Simulation summary

With ωB97X-D3(BJ), we obtain for the TS of the ligand exchange MoH(O)<sub>2</sub>Br(g) + AlH<sub>3</sub>(g) → MoH<sub>2</sub>(O)<sub>2</sub>(g) + AlH<sub>2</sub>Br(g) (singlet pathway, elementary step 2 of 2) a magnitude of the imaginary frequency of 21 cm-1, a O-Al distance (additional bond between the two reactants) of 1.73 Å, a O-Al Mayer bond order (additional bond between the two reactants) of 0.95 and a total Hirshfeld charge on the first reactant's atoms of -0.26 e.
Calculations on a pair made of a silver-for-zinc substitution and a sodium-for-zinc substitution in wurtzite zinc(II) oxide (charge -1, spin 1/2, about Cs symmetry, nucleus: Ag with 4 O at 2.02 to 2.26 Å, part of the defect and with the most spin) with DD-PBE0 on HSE06 geometries (remark: transition-metal guests' couplings missed their lab check; sensitive to the k-mesh; rough, as it's sensitive to the k-mesh; the orbital term is left out, and may be large) yield an isotropic ¹⁰⁷Ag hyperfine coupling a of 19.3 MHz and an axial ¹⁰⁷Ag hyperfine coupling b (A∥ = a + 2b) of -28.6 MHz.
With DD-PBE0 on HSE06 geometries, we obtain for a pair made of a fluorine-for-oxygen substitution and a lanthanum-for-hafnium substitution in hafnium zirconate (HfZrO<sub>4</sub>) (Pc) (polar orthorhombic phase, Hf and Zr in alternate (001) planes, charge -1, spin 1/2, on the O site with 1 Hf and 2 Zr at a mean 2.11 Å, about C1 symmetry, nucleus: F with 2 Zr at 2.16 to 2.19 Å and 1 La at 2.44 Å, part of the defect, 2.16 Å from the atom with the most spin) an isotropic ¹⁹F hyperfine coupling a of -2.00 MHz, an axial ¹⁹F hyperfine coupling b (A∥ = a + 2b) of 6.77 MHz and a net spin on the atom (in its Voronoi cell) of 0.013 electrons.
With HSE06-D3(BJ)//r2SCAN+rVV10 with a ωB97M-V cluster correction, we obtain for the etch step (*N)SiF3 + HF(g) → *NH + SiF4(g) (HF breaking the last Si-N back bond, with a neighbouring group of the surface as the proton's relay; once the site has reacted with 2 HF; the site also has a dative bond to *NH2) on β-Si<sub>3</sub>N<sub>4</sub>(10-10) with surface group densities of 4.5 nm⁻² for NH<sub>2</sub> and 4.5 nm⁻² for NH (supercell cross-section 1.32 nm²) (remark: r2SCAN+rVV10 missed its lab check on barriers) an activation barrier (from the adsorbed state) of 1.64 eV, a transition-state energy (relative to the separated reactants) of 0.86 eV, a reverse barrier (from the adsorbed products) of 1.58 eV and an overall barrier (largest rise from any state to a later one, desorption included) of 1.64 eV.
With optB86b-vdW on r2SCAN geometries, we obtain for cadmium diffusion via vacancies in ruthenium monoaluminide (RuAl) (Pm-3m) (substitutional on the Al site, paired with an Al vacancy, chemical potentials limited by the elemental phases or spontaneous vacancy formation, competing compounds neglected) (remark: the same calculation in r2SCAN missed its lab check; a structure wasn't relaxed in its final electronic state; an upper bound; the vacancy wasn't relaxed in its final electronic state; diffusion in real samples may be far faster) an activation energy of diffusion with equilibrium vacancies (Ru-rich) of 5.26 eV and an activation energy of diffusion with equilibrium vacancies (Al-rich) of 6.52 eV.
Calculations on an O atom (of a hydroxyl; neighbours Ga at 1.86 Å (which has 5 O), In at 2.24 Å (6 O); H at 0.996 Å; 1.0 Å from the defect) at interstitial H (charge +1; as a hydroxyl; nearest metals Ga at 2.4 Å, In at 2.6 Å, In at 2.8 Å, In at 2.9 Å and Zn at 3.2 Å) in amorphous 10:1:1 indium-gallium-zinc oxide with r2SCAN meta-GGA (remark: not checked against measurements; a learned potential made the glass; includes a lasting rearrangement of the glass; without the cell's charged background, about 0.2 eV higher per unit of positive charge; with the core hole its sign may differ) yield an initial-state O 1s binding-energy shift (relative to its element's mean in the defect-free film) of 0.65 eV and an initial-state O 1s binding-energy shift (relative to the same atom without the defect) of 1.08 eV.
With r2SCAN+rVV10, we obtain for the reaction Te-O + H2O → Te-OH + H-O of one molecule with one Te-O bond in amorphous TeO2 (at one 2.13 Å bond picked for a low transition state, with the attacked Te bonded to 4 O, and the leaving O to 2 Te at an angle of 112° to the bond, with the molecule beside it, before it reacts) (remark: a learned potential made the glass; other bonds change too) a distance from the attacked Te to the leaving O of 2.44 Å, a distance from the attacked Te to the molecule's O of 3.43 Å, a distance from the molecule's O to the transferred H of 1.01 Å and a distance from the leaving O to the transferred H of 1.66 Å.
Calculations on the reaction NH<sub>3</sub>* + I* → NH<sub>2</sub>* + HI* on Al-terminated D023-ZrAl<sub>3</sub>(110) with optB88-vdW//rev-vdW-DF2 (remark: not checked against measurements) yield a reaction energy (each species adsorbed separately) of 0.98 eV.